- gas-phase dissociative ionization e⁻ + SnMeBr2 → SnBr2 + CH3⁺ + 2 e⁻: B2GP-PLYP-D3(BJ)//ωB97X-D3(BJ) (remark: not checked against measurements) thermochemical threshold at 0 K 10.68 eV
- gas-phase ion-pair formation e⁻ + MoMe(CO)3 → Mo(CO)3⁺ + CH3⁻ + e⁻: CCSD(T)//ωB97X-D3(BJ) (remark: not checked against measurements) thermochemical threshold at 0 K 9.63 eV